Calculated properties

| Compound | Symmetry | System | Method | Static dielectric constant |
|---|---|---|---|---|
| Si2CN4 | Aea2 | (001)-plane biaxial strain: +1% | r2SCAN meta-GGA | 6 |